Calculated properties

LaAuZn2Ga [Imm2, No. 44] was studied in r2SCAN, where its mean net atomic charge of La from Bader analysis equals 1.57 e, its mean net atomic charge of Au from Bader analysis equals -1.09 e, its mean net atomic charge of Zn from Bader analysis equals -0.13 e and its mean net atomic charge of Ga from Bader analysis equals -0.23 e.